Computed values

We ran r²SCAN on Ga diffusion along the Σ5 (210)[001] symmetric tilt grain boundary in fcc Al (remark: this method missed its lab check) and found that its energy of the substitutional Ga above the most stable state of Ga there is 0.00 eV, its energy of the pair of substitutional Ga and a vacancy on Al sites above the most stable state of Ga there is 0.43 eV and its energy of the Ga interstitial or interstitialcy above the most stable state of Ga there is 0.24 eV.